First-principles data

We ran PET-OMat-S (machine-learned potential) on NiCo₄Si₁₀ (Immm) and found that its isotropic shear modulus μ (Hill approximation) is 63.15 GPa and its Young's modulus E in the Hill approximation is 167.9 GPa.